r²SCAN run on (Ta0.75Sb0.25)2O5 [C2/c], random substitutional alloy finished: mixing energy = -7.9 meV/atom, interaction parameter = -0.147 eV per shared site, density = 8.24 g/cm³, volume above Vegard's law = 0.0 %
r2SCAN+rVV10 run on CoTiTe4 [P2/m] finished: energy of formation = -0.42 eV/atom